DFT results

DFT (PBEsol) run on LaRuIrAsSi (P4mm), 2 + 2 superlattice finished: ΔE_f = -0.89 eV/atom
r2SCAN meta-GGA run on NiPtAl₄ (P4/mmm, No. 123), 1/1 SL finished: DOS near E_F (about ±0.4 eV) = 0.402 states/eV per atom
HSE06 hybrid DFT run on CsPbP (R3m, No. 160) finished: mass per unit volume = 5.729 g/cm3, mean nearest-neighbour distance = 2.976 Å, unit cell dimension a = 4.242 Å, cell length c = 20.70 Å, mean nearest-neighbour (NN) distance of phosphorus for a coordination number of 3 = 2.760 Å
PET-MAD-S 1.6 (machine-learned potential) run on MgCuAgSnTe₄ (P2, No. 3), 2/2 SL finished: atomic volume = 31.8 Å³ per atom
r2SCAN+rVV10 run on Mn₂Cu₅Ni₅ (Pmm2, No. 25), 1/1 SL (remark: not the ground state; doubtful: it includes the strain energy of another functional's geometry) finished: ΔE_f = 0.00 eV/atom
DFT (PBEsol) run on LaAu₄Ag (F4̄3m, No. 216) finished: ΔE_f = -0.47 eV/atom
MACE-MPA-0 (machine-learned potential) run on CoAg₂NiAl₄ (Pmmm, No. 47) finished: Debye characteristic temperature from elastic data = 356.6 K
rev-vdW-DF2 run on Ge4SSe3 (Pm) finished: hole effective mass (harmonic mean over directions) = 0.571 mₑ
HSE06 hybrid DFT run on Mn2Ga2Se5, sheet, two layers, parallel, Se over a deeper Se (remark: doubtful) finished: electron affinity = 4.08 eV
PET-MAD-S 1.6 (machine-learned potential) run on Ba2Ag2In (Immm) finished: ΔE_f = -0.40 eV/atom
DFT-LDA run on Pb₂SeS (P4/mmm, No. 123), 1/1 SL finished: G_H = 33.79 GPa, Hill Young's modulus E_H = 85.70 GPa, Poisson's ratio (Hill) = 0.268, polycrystalline longitudinal elastic wave velocity v_l = 3.582 km/s, S-wave velocity of the polycrystalline material = 2.016 km/s, Debye characteristic temperature from elastic data = 224.8 K
DFT (PBEsol) run on GeSi3 (I-42d) (remark: doubtful) finished: electron effective mass = 0.26 mₑ